Calculated properties

compound; space group; system; functional; remark; result
PdZn₈ intermetallic; #139; (100) slab, 8.1 Å film; LDA; doubtful; density of states within about 0.2 eV of the Fermi energy 0.337 states/eV per atom
In2Si2O7; Fd-3m; Cr substituting for Si, 1 in 8; HISS; doubtful; calculated largest gap near EF 3.295 eV
gadolinium tin sulfide Gd₂SnS₅; #55; calcium on the gadolinium site (CaGd), 1 in 8; TM; doubtful; "total spin magnetic moment of the cell 48.31 μ_B; largest atomic spin magnetic moment 6.751 μ_B"
V₄Rh intermetallic; #12; (001) slab, 7.9 Å film; HSE06; -; work function 3.89 eV